Simulation summary

HISS gives interstitial hydrogen near the interface between amorphous HfO₂ and the underlying amorphous In₂O₃ (2.3 Å into the amorphous In2O3 from interface 1, bonded to 1 O at charge +1, bonded to 2 In at charge -1) (remark: one site in one model; shallow levels aren't counted; includes a wider rearrangement of the stack) a lowest-formation-energy charge state across the whole amorphous In₂O₃ band gap of 1 e.